According to PBEsol on HSE06 geometries, P on Si's site next to interstitial C in 4H-SiC (P63mc) (4H polytype, charge +1, spin 1, on the hexagonal site of Si, about Cs symmetry, nucleus: C with 1 C at 1.36 Å and 2 Si at 1.79 Å, part of the defect and with the most spin) has an isotropic ¹³C hyperfine coupling a of 14.0 MHz, an axial ¹³C hyperfine coupling b (A∥ = a + 2b) of 23.8 MHz and a net spin on the atom (in its Voronoi cell) of 0.635 electrons.